First-principles data

tetragonal (P42/nmc) ZrO2 with Dy on 6.25% of the cation sites and compensating vacancies on 1.56% of the O sites, stress-free, one quasi-random Zr30Dy2O63 cell
functional: r2SCAN+rVV10
mean q$_B$(Dy): 2.22 e
mean q$_B$(Zr): 2.69 e
mean q$_B$(O): -1.35 e